1. amorphous oxide of Ga and Zn in the atomic ratio 2:1, O atom (bonded to 1 Ga and 2 Zn; 2.78 Å from the defect) at an O vacancy holding two H (charge +2; as one H on metal and a hydroxyl; the missing O was bonded to 2 Ga and 1 Zn; nearest metals Ga at 1.8 Å, Ga at 1.9 Å, Zn at 3.2 Å, Ga at 3.4 Å and Ga at 3.5 Å): HSE06 on r2SCAN geometries (remark: such values missed their lab check; a learned potential made the glass) ¹⁷O quadrupolar coupling constant C_Q 4.97 MHz
2. amorphous oxide of In and Zn in the atomic ratio 1:5, O atom (bonded to 4 Zn; 3.25 Å from the defect) at an O vacancy (charge 0; the missing O was bonded to 4 Zn; nearest metals Zn at 1.7 Å, Zn at 1.7 Å, Zn at 1.8 Å, Zn at 2.4 Å and Zn at 3.2 Å): LAK on r2SCAN geometries (remark: such values missed their lab check; a learned potential made the glass) ¹⁷O quadrupolar coupling constant C_Q -1.62 MHz
3. amorphous oxide of In and Ga in the atomic ratio 1:2, O atom (bonded to 2 In and 1 Ga at 1.84 to 2.18 Å), defect-free, quenched sample 5: r2SCAN with semicore states (remark: such values missed their lab check; a learned potential made the glass) ¹⁷O quadrupolar coupling constant C_Q 6.07 MHz
4. amorphous In-Zn oxide (In:Zn = 1:3), O atom (bonded to 2 In and 2 Zn at 1.91 to 2.22 Å), defect-free, quenched sample 7: r2SCAN with semicore states (remark: such values missed their lab check; a learned potential made the glass) ¹⁷O quadrupolar coupling constant C_Q 3.89 MHz
5. amorphous InGaZnO_x (In/Ga/Zn molar ratio 1/1/4), O atom (neighbours Ga at 1.94 Å (which has 4 O), Ga at 1.97 Å (4 O), Zn at 2.05 Å (4 O), In at 2.28 Å (6 O); 3.81 Å from the defect) at an O vacancy with one H 3.6 Å away (charge -1; as H on metal; the missing O was bonded to 2 In and 2 Zn; the metals nearest to the vacant site are In at 1.8 Å, In at 2.1 Å, Zn at 2.3 Å, Zn at 2.4 Å and In at 3.5 Å): HSE06 on r2SCAN geometries (remark: such values missed their lab check; a learned potential made the glass; it may ionize in a larger cell; metals trap two of the electrons, and in HSE06 such forms are almost never as stable as charge +1) ¹⁷O quadrupolar coupling constant C_Q -2.93 MHz, electric field gradient asymmetry parameter 0.37
6. amorphous InGaZnO_x (In/Ga/Zn molar ratio 4/1/1), O atom (bonded to 2 In and 1 Ga at 1.86 to 2.08 Å), defect-free, quenched sample 6: LAK on r2SCAN geometries (remark: such values missed their lab check; a learned potential made the glass) ¹⁷O quadrupolar coupling constant C_Q 5.16 MHz
7. amorphous InGaZnO_x (In/Ga/Zn molar ratio 1/2/1), O atom (bonded to 2 In, 1 Ga and 1 Zn; 2.70 Å from the defect) at an O vacancy holding one H (charge +1; as H on metal; the missing O was bonded to 2 In and 1 Ga; nearest metals Ga at 1.9 Å, In at 2.3 Å, In at 2.3 Å, Zn at 3.0 Å and In at 3.7 Å): LAK on r2SCAN geometries (remark: such values missed their lab check; a learned potential made the glass) ¹⁷O quadrupolar coupling constant C_Q -3.59 MHz
8. amorphous InGaZnO_x (In/Ga/Zn molar ratio 1/4/1), O atom (bonded to 3 Ga; 3.75 Å from the defect) at an O vacancy holding one H (charge +1; as H on metal; the missing O was bonded to 2 Ga; nearest metals Ga at 1.8 Å, Ga at 2.4 Å, Zn at 2.7 Å, Ga at 2.9 Å and Zn at 3.0 Å): DFT-r2SCAN (remark: such values missed their lab check; a learned potential made the glass) ¹⁷O quadrupolar coupling constant C_Q 5.07 MHz, electric field gradient asymmetry parameter 0.79
9. amorphous InGaZnO_x (In/Ga/Zn molar ratio 10/1/1), O atom (bonded to 2 In, 1 Ga and 1 Zn; 2.52 Å from the defect) at interstitial H (charge -1; as H on metal; nearest metals In at 1.9 Å, In at 2.2 Å, Ga at 2.9 Å, Zn at 2.9 Å and In at 3.1 Å): DFT-r2SCAN (remark: such values missed their lab check; a learned potential made the glass; usually not the lowest form at this charge) ¹⁷O quadrupolar coupling constant C_Q 2.79 MHz, electric field gradient asymmetry parameter 0.52
10. amorphous In-Ga-Zn oxide (In:Ga:Zn = 2:3:1), O atom (bonded to 2 In and 1 Ga; 2.78 Å from the defect) at an O vacancy (charge 0; the missing O was bonded to 2 In, 1 Ga and 1 Zn; nearest metals In at 1.9 Å, Ga at 2.2 Å, Zn at 2.4 Å, In at 2.8 Å and Ga at 3.5 Å): DFT-r2SCAN (remark: such values missed their lab check; a learned potential made the glass) ¹⁷O quadrupolar coupling constant C_Q 5.05 MHz, electric field gradient asymmetry parameter 0.75
11. amorphous InGaZnO_x (In/Ga/Zn molar ratio 5/1/6), O atom (bonded to 2 In and 1 Zn; 3.59 Å from the defect) at an O vacancy (charge 0; the missing O was bonded to 1 In and 3 Zn; nearest metals In at 1.8 Å, Zn at 1.9 Å, Zn at 2.1 Å, Zn at 2.7 Å and Zn at 3.7 Å): DFT-r2SCAN (remark: such values missed their lab check; a learned potential made the glass) ¹⁷O quadrupolar coupling constant C_Q 3.42 MHz, electric field gradient asymmetry parameter 0.58
12. underdense amorphous InGaZnO4 of density 5.53 g/cm³, O atom (bonded to 1 In and 2 Ga; 2.84 Å from the defect) at an O vacancy with one H 2.6 Å away (charge -1; as H on metal; the missing O was bonded to 2 In and 1 Zn; the metals nearest to the vacant site are In at 1.5 Å, In at 1.9 Å, Zn at 3.3 Å, Zn at 3.4 Å and Zn at 3.5 Å): DFT-r2SCAN (remark: such values missed their lab check; a learned potential made the glass; the structure isn't a minimum in HSE06; metals trap two of the electrons, and in HSE06 such forms are almost never as stable as charge +1) ¹⁷O quadrupolar coupling constant C_Q 5.44 MHz, electric field gradient asymmetry parameter 0.27
13. amorphous InGaZnO_x (In/Ga/Zn molar ratio 2/1/3), O atom (bonded to 4 Zn; 3.24 Å from the defect) at an O vacancy (charge 0; the missing O was bonded to 2 In and 1 Zn; nearest metals In at 1.7 Å, In at 2.2 Å, Zn at 2.4 Å, In at 3.0 Å and In at 3.1 Å): HSE06 on r2SCAN geometries (remark: such values missed their lab check; a learned potential made the glass) ¹⁷O quadrupolar coupling constant C_Q 3.04 MHz
14. amorphous oxide of In and Ga in the atomic ratio 1:5, O atom (bonded to 3 Ga; 3.62 Å from the defect) at an O vacancy holding one H (charge +1; as H on metal; the missing O was bonded to 1 In and 2 Ga; nearest metals Ga at 1.6 Å, Ga at 2.0 Å, In at 2.5 Å, Ga at 3.3 Å and Ga at 3.6 Å): LAK on r2SCAN geometries (remark: such values missed their lab check; a learned potential made the glass) ¹⁷O quadrupolar coupling constant C_Q 5.22 MHz
15. amorphous form of Ga2O3, O atom (bonded to 3 Ga; 3.48 Å from the defect) at an O vacancy (charge +2; the missing O was bonded to 4 Ga; nearest metals Ga at 2.0 Å, Ga at 2.1 Å, Ga at 2.5 Å, Ga at 2.7 Å and Ga at 3.1 Å): LAK on r2SCAN geometries (remark: such values missed their lab check; a learned potential made the glass) ¹⁷O quadrupolar coupling constant C_Q 6.00 MHz
16. amorphous oxide of In and Ga in the atomic ratio 2:1, O atom (bonded to 3 In at 2.01 to 2.03 Å), defect-free, quenched sample 6: LAK on r2SCAN geometries (remark: such values missed their lab check; a learned potential made the glass) ¹⁷O quadrupolar coupling constant C_Q 4.84 MHz